r²SCAN run on Pr3Cu2CmO8 [P4mm] finished: shortest Cu–O bond length = 1.98 Å, closest curium–oxygen separation = 2.32 Å, shortest Pr–O bond length = 2.35 Å
r²SCAN run on Au8La3Ge3 [C2/m] finished: shortest Au–Ge bond length = 2.52 Å, shortest La–Au bond length = 3.12 Å
r²SCAN run on ScZrIn3 [P21/c] finished: shortest Zr–In bond length = 2.94 Å, shortest Sc–In bond length = 3.03 Å, shortest In–In bond length = 3.07 Å
r2SCAN+rVV10 run on FrNaTe [P4/nmm] finished: shortest Na–Te bond length = 3.15 Å, shortest Fr–Te bond length = 3.95 Å